Simulation summary

PBEsol run on HgTe2Zn (Pna21, #33) finished: theoretical Eg = 0.2 eV
PBEsol run on AgAuGaTi (P4/nmm, #129) finished: theoretical Eg = 0.0 eV
HSE12s run on AgAl2Cu2In2 (Amm2, #38) finished: theoretical Eg = 0.0 eV
r²SCAN run on Pb2SeSn2Te3 (C2/m, #12), (010)-oriented surface, thickness t = 8.9 Å finished: theoretical Eg = 0.8 eV
r²SCAN run on Ge3Si (Pmc21, #26), (010)-oriented surface, 13.7 Å thick hydrogen-passivated film finished: theoretical Eg = 0.8 eV
HISS run on Hg3ZnSe2Te2 (R3m), (11-20) surface, 4.4 Å film finished: theoretical Eg = 2.4 eV
WC run on Pd2Pt7 (P-31m, #162) finished: theoretical Eg = 0.0 eV
BLYP run on Ge2MoSi2Ti (F222, #22) finished: theoretical Eg = 0.0 eV